- bulk GaF3 [R-3c], etch reaction GaF3(s) + 3 HNMe2(g) → Ga(NMe2)3(g) + 3 HF(g): ωB97M-V//r2SCAN+rVV10 (remark: only r2SCAN+rVV10 has a lab check's verdict) net reaction energy per atom removed 4.17 eV
- aluminum nitride (AlN) [No. 186], 30° Shockley partial dislocation on the basal plane, Burgers vector 1/3⟨1-100⟩, line along ⟨11-20⟩, glide plane (0001), core structure: shuffle set, without the glide set's core column, dipole array with cores 14 Å apart: r2SCAN (remark: not checked against measurements) θ_min at the Al core 101 °, maximum bond angle at the Al core 119 °, (ΔV/V_bulk)_min of the atomic Voronoi cells at the Al core -2.6 %, maximum change in atomic Voronoi volume relative to bulk at the Al core 31.3 %
- tetragonal (P42/nmc) phase of ZrO2 doped with Be on 3.12% of cation sites, with 1.56% of the O sites vacant for charge compensation, in-plane lattice fixed to the polar phase's (111) plane at -2% biaxial strain, most stable orientation of this phase, one Zr31BeO63 special quasirandom structure: r2SCAN+rVV10 mean Bader charge on Be atoms 1.76 e, mean Bader charge on Zr atoms 2.69 e, mean Bader charge on O atoms -1.35 e
- α-alumina, point defect W_i, charge +1, spin 1/2, about Ci symmetry, nucleus: O with 4 Al at 1.87 to 2.14 Å and 1 W at 2.15 Å, 2.15 Å from the atom with the most spin, mean of 2 alike: DD-PBE0 on HSE06 geometries isotropic ¹⁷O HFCC 0.22 MHz, axial component of the ¹⁷O hyperfine tensor, (A∥ − A_iso)/2 -2.91 MHz, ¹⁷O NQCC 1.75 MHz, spin density integrated over the atom's Voronoi cell 0.022 electrons
- NH2/NH-terminated β-Si3N4(0001) with 6.0 NH2 nm⁻² and 6.0 NH nm⁻², Si atom (in ClHSi; bonded to H and Cl, and to N of the surface) of the adsorbed product of the step N-SiH2Cl* + H → N-SiHCl* + H2 (earlier: SiH2Cl2 binds at N-H and loses Cl as HCl), coverage 0.67 × 10¹⁴ cm⁻²: PBEsol ΔSCF on r2SCAN+rVV10 geometries (remark: its lab check passed, but had no case like this; the product may have lower forms; less sure, as electrons probably drifted into a level that the hole pulls down) Si 2p3/2 XPS binding energy referred to the vacuum level of the surface before adsorption and calibrated to a single measured peak 105.36 eV, Si 2p3/2 CLS relative to the substrate component 0.81 eV
- a-InGaZnO4 at a low density of 4.75 g/cm³, O atom (bonded to 2 Ga and 1 Zn; 3.97 Å from the defect) at interstitial H (charge -1; as H on metal; nearest metals In at 1.9 Å, In at 2.1 Å, In at 2.8 Å, In at 2.8 Å and Zn at 2.9 Å): r2SCAN (remark: not checked against measurements; a learned potential made the glass; the structure isn't a minimum in HSE06; usually not the lowest form at this charge; without the cell's charged background, about 0.2 eV higher per unit of positive charge; with the core hole its sign may differ) initial-state contribution to the O 1s binding energy shift from the average over O atoms in the defect-free film 0.20 eV, defect-induced initial-state shift in the O 1s binding energy of the same atom 0.00 eV
- clean Cu(111), (cyclopentadienyl)tris(dimethylamido)hafnium adsorbed on a full inhibitor layer of hexafluoroacetylacetone (enol) (bound by Hhfac → C5HO2F6* + ½ H2; 2.7 per nm²), 1.48 nm² supercell: transition-state theory on r2SCAN+rVV10 (remark: not checked against measurements; with estimated vibrations) log10 of the molecular desorption rate constant in s⁻¹ at 150 °C 12.3
- alpha-quartz SiO2 [P3221], vacancy of Si, charge -3, spin 1/2, about C1 symmetry, nucleus: O with 1 Si at 1.57 Å, 2.35 Å from the atom with the most spin: r2SCAN on HSE06 geometries (remark: HSE06, which gave the structure, may spread the hole too far) ¹⁷O NQCC -5.06 MHz, spin density integrated over the atom's Voronoi cell 0.304 electrons
- acac* + CH3OH* → Hacac* + CH3O* on Ru(10-11), Hacac: acetylacetone (enol), acac: acetylacetonate: rev-vdW-DF2 stretched O-H bond length in the TS geometry (bond breaking) 1.19 angstrom, oxygen-hydrogen distance in the activated complex (bond being formed) 1.23 angstrom, modulus of the imaginary harmonic frequency of the transition structure on a rigid slab 577 cm-1, net Bader charge of the adsorbate at the transition state -1.15 e, ΔZPE‡ (forward) -0.08 eV
- Lu3NiGa5 [No. 189], r2SCAN lattice parameters and atomic positions: r2SCAN areal ballistic conductance for transport normal to the (0001) plane 0.263 ×10¹⁵ S/m², areal ballistic conductance for transport normal to the (10-10) plane 0.251 ×10¹⁵ S/m², areal ballistic conductance for transport normal to the (11-20) plane 0.245 ×10¹⁵ S/m², areal ballistic conductance for transport normal to the (10-11) plane 0.277 ×10¹⁵ S/m²
- gaseous GaOCl⁺, doublet, cation of: chlorooxogallium: ωB97X-D3(BJ) d(Ga–O) 1.754 angstrom, d(Ga–Cl) 2.014 angstrom, Cl–Ga–O angle 180 °
- amorphous In-Ga-Zn-O (In:Ga:Zn = 2:1:2), O atom (bonded to 2 In and 1 Zn; 3.24 Å from the defect) at an O vacancy (charge 0; the missing O was bonded to 1 In, 1 Ga and 1 Zn; nearest metals Zn at 1.7 Å, In at 1.8 Å, Ga at 2.4 Å, Zn at 2.9 Å and In at 3.2 Å): LAK on r2SCAN geometries (remark: such values missed their lab check; a learned potential made the glass) ¹⁷O C_Q 5.22 MHz